Calculated properties

- gallium nitride, Au substitutional on Ga (Au(Ga)), charge -1, spin 1/2, about C3v symmetry, nucleus: Ga with 4 N at 1.88 to 1.96 Å, 3.21 Å from the atom with the most spin, mean of 6 alike: PBEsol on HSE06 geometries (remark: the isotropic part lacks core polarization) isotropic ⁶⁹Ga hyperfine coupling a -4.62 MHz, axial ⁶⁹Ga hyperfine coupling b (A∥ = a + 2b) 0.35 MHz
- monoclinic gallium oxide, Al substitutional on Ga paired with a Fe substitutional on Ga (Al(Ga)–Fe(Ga)), charge 0, spin 5/2, on the Ga site with 6 O at a mean 2.00 Å and the Ga site with 6 O at a mean 2.00 Å, about C1 symmetry, nucleus: Ga with 4 O at 1.83 to 1.86 Å, 3.3 Å from the atom with the most spin: r2SCAN on HSE06 geometries (remark: the isotropic part lacks core polarization; in a test radical the isotropic part was over 25% off the all-electron value) isotropic ⁶⁹Ga hyperfine coupling a 6.39 MHz, axial ⁶⁹Ga hyperfine coupling b (A∥ = a + 2b) 0.79 MHz